Calculated properties

Interstitial Cl in zirconium trialuminide (I4/mmm) (D023 structure) was studied in r2SCAN + defect scattering theory (remark: not checked against measurements; a host atom left its site as it relaxed), where its direction-averaged residual resistivity per atomic percent in the dilute limit equals 45.1 μΩ cm per at.%, its a-axis residual resistivity per atomic percent in the dilute limit equals 36.4 μΩ cm per at.% and its out-of-plane (c-axis) residual resistivity per at.%, dilute limit equals 62.4 μΩ cm per at.%.
adsorbed H$_2$Se on the NH-terminated TiN(111) surface, with NH groups occupying all of the next N positions (coverage 1.08 per nm², intact) was studied in r2SCAN+rVV10 (remark: an idealized termination), where its shortest nonbonded Se···H distance between adsorbate Se and surface H equals 2.90 Å and its largest Se-H bond length change, adsorbed minus free molecule equals 0.010 Å.
Within r2SCAN ΔSCF, a Sb-on-N substitution in β-silicon nitride (charge -2, on the N site with 3 Si at 1.73 to 1.74 Å, atom: N with 2 Si at 1.65 to 1.66 Å, 2.7 Å from the defect) (remark: such values missed their lab check) is found to have a N 1s core-level shift relative to the same site in the perfect crystal of -3.33 eV, a N 1s XPS chemical shift vs. the mean of all nitrogen sites in the defect-free crystal of -3.23 eV, an initial-state contribution to the N 1s core-level shift relative to the same site in the perfect crystal of -2.79 eV and a core-hole screening component of the nitrogen 1s XPS chemical shift vs. the same crystallographic site in the defect-free crystal of -0.54 eV.
Within r2SCAN + Boltzmann transport with a constant relaxation time, the La-Pd-Sn compound LaPdSn (Pnma) (r2SCAN structure, axes b < a < c) (remark: this method missed its lab check on Hall coefficients for a constant mean free path) is found to have an ordinary Hall effect (OHE) coefficient in a weak a-axis magnetic field at 295 K (negative for electrons) of 4.68 ×10⁻¹⁰ m³/C, a low-field Hall coefficient R$_0$ for H ∥ b at T = 295 K of -0.827 ×10⁻¹⁰ m³/C, a low-field ordinary R$_H$ (295 K, H ∥ c) of 6.73 ×10⁻¹⁰ m³/C and an orientationally averaged weak-field ordinary Hall coefficient at 295 K of 3.53 ×10⁻¹⁰ m³/C.
Within r2SCAN, lithium niobate (R3c) (LiNbO3-type structure, in tension along [2-1-10], other stresses relaxed) is found to have a d(Li–O) of the most stretched bond at tensile strain ε = 0% of 2.049 Å, a d(Li–O) of the most stretched bond at tensile strain ε = 1% of 2.074 Å, a d(Li–O) of the most stretched bond at tensile strain ε = 2.5% of 2.115 Å, a d(Li–O) of the most stretched bond at tensile strain ε = 5% of 2.191 Å, a d(Li–O) of the most stretched bond at tensile strain ε = 6.2% of 2.270 Å and a d(Li–O) of the most stretched bond at tensile strain ε = 7.5% of 2.355 Å.
Within detailed balance with unit sticking on RPBE//rev-vdW-DF2, NO/PtSi(011), Si-terminated, axes b < a < c (remark: the same calculation in rev-vdW-DF2 missed its lab check on binding energies) is found to have a log10 of the thermal desorption rate constant k$_{des}$ in s⁻¹ at 200 °C of 8.6, a log10 of the thermal desorption rate constant k$_{des}$ in s⁻¹ at 300 °C of 10.0 and a log10 of the thermal desorption rate constant k$_{des}$ in s⁻¹ at 400 °C of 11.0.
a Se vacancy near the interface of amorphous HfO2 on monolayer WSe2 (1.6 Å into the monolayer WSe2 from interface 2, at a site bonded to 3 W, Fermi level at the VBM of monolayer WSe2, against trigonal Se) was studied in r2SCAN+rVV10 (remark: one site in one model; not checked against measurements), where its formation energy of the 0 charge state equals 2.97 eV, its formation energy of the -1 charge state equals 4.00 eV and its formation energy of the -2 charge state equals 5.51 eV.
the dissociation of adsorbed CH$_3$CH$_2$CHC into adsorbed CH$_3$CHCHC and H on Ni(111) was studied in optB88-vdW//rev-vdW-DF2 (remark: the same calculation in rev-vdW-DF2 missed its lab check), where its intrinsic activation energy of the surface step, from the adsorbed reactant equals 0.92 eV.